{"compound": "Ti3Pt2NiSi3", "space_group": "#44", "system": "(100) surface, 8.1 Å thin film", "method": "HSE06", "ionization potential [eV]": 4.23}
{"compound": "SrHOBr", "space_group": "#186", "system": "(11-20) surface, 8.3 Å thin film", "method": "r2SCAN", "ionization potential [eV]": 6.28}
{"compound": "Cs2ThI6", "space_group": "#164", "system": "(10-10) surface, 21.7 Å thin film", "method": "r2SCAN+rVV10", "ionization potential [eV]": 5.77}
{"compound": "BeZnS2", "space_group": "Pmn21", "system": "(010) surface, 7.2 Å film", "method": "HSE06", "ionization potential [eV]": 6.64}
{"compound": "ordered Cd0.5Zn0.5S", "space_group": "#8", "system": "(010) surface, 3.9 Å thin film", "method": "PBEsol+D3", "ionization potential [eV]": 6.14}
{"compound": "MgCu2SiS4", "space_group": "#121", "system": "(100) surface, 10.8 Å thin film", "method": "PBEsol", "ionization potential [eV]": 5.78}
{"compound": "WMoS3Se", "space_group": "#8", "system": "ultrathin sheet, 1L nanosheet", "method": "r2SCAN+D3(BJ)", "remark": "doubtful", "ionization potential [eV]": 6.08}
{"compound": "CaAg2Se2", "space_group": "#164", "system": "(11-20) surface, 6.4 Å thin film", "method": "PBEsol", "ionization potential [eV]": 4.66}